{"compound": "MoO2Cl2* → MoO2Cl* + Cl* on Mo(110) precovered with 10.7 H/nm²", "system": "periodic surface cell of 1.12 square nanometres", "method": "r²SCAN+rVV10//rev-vdW-DF2", "remark": "the same calculation in rev-vdW-DF2 missed its lab check on clean surfaces' barriers", "transition-state energy relative to the gas-phase reactant [eV]": -3.98, "difference in gas-referenced transition-state energy between the covered and clean surfaces (covered − clean) [eV]": 1.07}
{"compound": "the reaction SiCl4* → SiCl3* + Cl* on Rh(211)", "method": "RPBE//rev-vdW-DF2", "remark": "the saddle is mainly another motion than the bond's breaking; further bonds break past the saddle", "transition-state energy relative to the gas-phase reactant [eV]": 0.43}
{"compound": "SiCl3CH3* → CH3* + SiCl3* on Ir(111)", "method": "RPBE//rev-vdW-DF2", "remark": "only an estimate, as no saddle converged", "transition-state energy relative to the gas-phase reactant [eV]": 1.56}
{"compound": "the reaction Ru(EtCp)(dmpd)* → Ru(EtCp)* + dmpd* on Ru(10-15) precovered with 11.8 H per nm²", "system": "1.69 nm² cell, dmpd: 2,4-dimethylpentadienyl", "method": "RPBE//rev-vdW-DF2", "transition-state energy relative to the gas-phase reactant [eV]": 0.57, "difference in gas-referenced transition-state energy between the covered and clean surfaces (covered − clean) [eV]": 1.34}